[r²SCAN] Rh (Fm-3m), cleavage through a sheet of interstitial H in the (111) plane, 31.98 H per nm² or 2 per primitive cell of the plane, neutral cell, cut between atomic planes 2.19 Å apart (remark: the guests' form in the crystal is probably only metastable): change in the relaxed work of separation per H atom (its segregation energy from the crystal to the new surface, negative if it embrittles) = -0.78 eV, relative change in the relaxed work of separation (from the pure crystal's) = -88.0 %